vdW-DF-cx predicts that rhombohedral GaPtSr2 (R3m, #160) has a magnetic moment of 0.00 μB/atom. r2SCAN meta-GGA predicts that a (311)-oriented cubic NbTiLaKO6 surface (F-43m, #216) has a surface energy of 1.32 J/m2. r2SCAN meta-GGA predicts that a (11-23)-oriented rhombohedral BiLuO3 surface (R3c, #161) has a surface energy of 1.02 J/m2. GGA-PBEsol gives tetragonal BeMgSi2P4 (I-4, #82) (carriers: holes, per-atom: 0.1) a superconducting temperature with 0.1 holes per atom of 12.0 K, a superconducting temperature by anisotropic theory with 0.1 holes per atom of 13.0 K, an electron-phonon coupling λ with 0.1 holes per atom of 0.91 and a logarithmic mean energy of the phonons that couple with 0.1 holes per atom of 18.1 meV.